DFT results

Mn<sub>3</sub>Fe<sub>2</sub> (space group #166) by DFT-r2SCAN → enthalpy of formation 0.16 eV atom⁻¹
LiNi<sub>2</sub>GaO<sub>4</sub> (space group #65) by r2SCAN+U → modulus of rigidity 104 GPa, Young's modulus of elasticity 262 GPa